Computed values

Within r2SCAN with HSE06 band edges, substitutional C on the O site in Ba$_3$O$_5$Si (I4/mcm, #140) (16l Wyckoff site, x = 0.13, y = 0.63, z = 0.34, chemical potential limit most favouring the defect) (remark: further charges may be stable) is found to have a formation energy at the VBM for charge state -2 of 8.96 eV.